Calculated properties

HfCuNi3Zn (space group R3m) by N12 => computed band gap 0.00 eV
Ti4N3 (space group Cmmm) by DFT-HSE06 => computed band gap 0.00 eV
NaAg3Br3I (space group Cm) by DFT-HSE06 => computed band gap 2.95 eV
HfTiSnO6 (space group P312) by DFT-PBEsol => computed band gap 2.05 eV
Au5Cu3 (space group P4/mmm) by DFT-HSE06 => computed band gap 0.00 eV
Ir3Ga2Al (space group P4/mmm), +1.5% biaxial strain in the (001) plane, other dimensions held by SCAN => computed band gap 0.00 eV
Ni2Ag2SnSb (space group P4mm), on the lattice of Ag2Au2SnSb by DFT-r2SCAN => computed band gap 0.00 eV
InGa3AsBi3 (space group Amm2), +1% biaxial strain in the (001) plane by DFT-PBEsol => computed band gap 0.00 eV